Simulation summary

La2PdCuO6, (11-20) film, about 8 Å thick, with Se for the outermost O by DFT-HSE06 (remark: doubtful: a missing or small moment may come from starting with too little spin, or none) → work function 6.58 eV
TiVO4 (110) surface (C2221, No. 20), 13.8 Å film by WC → work function 5.02 eV
Ir3Co (100) surface (Imm2, No. 44), 4.0 Å film by HSE12s (remark: doubtful) → work function 4.53 eV
TiNiGe2 (P4/nmm), (100) surface, 3.7 Å film by DFT (LDA) → work function 4.76 eV
WIrCo2, film with its surfaces parallel to the (010) planes, about 9 Å thick ({10-10} on the underlying hexagonal axes), with Ni for the outermost Ir by DFT-HSE06 (remark: doubtful) → work function 4.61 eV
BaAg3In (100) surface (I4mm, No. 107), 5.0 Å film by DFT-PBEsol → work function 3.40 eV
IrRh2In4, (10-11) film, about 8 Å thick (on the ordered crystal's own axes) by DFT-r2SCAN → work function 4.13 eV
ScAu2AgGa2 (11-20) surface (P-3m1, No. 164), 6.7 Å film by DFT-PBEsol → work function 4.59 eV
Ti3Zn2O, film with its surfaces parallel to the (001) planes, about 8 Å thick (on the ordered crystal's own axes) by DFT-PBEsol → work function 3.72 eV
Fe4Ge (110) surface (I4/m, No. 87), 8.7 Å film by DFT-PBEsol → work function 4.42 eV
HfMn2P2 (I4/mmm), (100) surface, 5.7 Å film by DFT-PBEsol → work function 4.53 eV
LuAgSn, film with its surfaces parallel to the (10-10) planes, about 8 Å thick, with Cu for the outermost Ag by DFT-HSE06 → work function 4.47 eV
Sc2Co3Ga (P63/mmc), (10-10) surface, 8.6 Å film by HISS → work function 3.41 eV
Sc5GaTe4 (110) surface (I4/m, No. 87), 12.9 Å film by DFT-PBEsol → work function 3.44 eV
Pd4Cu3Ga2, film with its surfaces parallel to the (10-10) planes, about 7 Å thick (on the ordered crystal's own axes) by DFT-r2SCAN → work function 4.55 eV
Pd3Te, (110) film, about 14 Å thick by HSEsol → work function 4.75 eV
WTiO4 (P21212), (100) surface, 11.6 Å film by SOGGA → work function 5.11 eV
Au4Ag5 (110) surface (I4/mmm, No. 139), 18.3 Å film by DFT-r2SCAN → work function 4.67 eV
CaLa2P, (11-20) film, about 8 Å thick (on the ordered crystal's own axes), with Sr for the outermost Ca by HSE12s+SOC → work function 2.69 eV
CoPt3Ni2 (100) surface (C2/m, No. 12), 6.5 Å film by DFT-PBEsol → work function 5.34 eV
Ti2Au3 (100) surface (P4/nmm, No. 129), 10.1 Å film by DFT-PBEsol → work function 4.19 eV
Au2Cu8Si (100) surface (C2/m, No. 12), 19.0 Å film by DFT-PBEsol → work function 4.75 eV
Ti5Ru (10-10) surface (P63/mmc, No. 194), 14.1 Å film by DFT-HSE06 → work function 3.85 eV
SrPdAuSi2 (I-4m2), (100) surface, 6.5 Å film by DFT-r2SCAN → work function 3.85 eV